When dangling bond on a C atom bonded to three C, near the interface of SiO2 on diamond(111) (0.9 Å into the diamond from interface 2, Fermi level at the VBM of diamond, against H2 molecules) is calculated with r²SCAN (remark: one site in one model; not checked against measurements), the ΔE_f (q = +1) from the H-terminated site is 2.51 eV, the ΔE_f (q = 0) from the H-terminated site is 2.12 eV and the ΔE_f (q = -1) from the H-terminated site is 4.78 eV.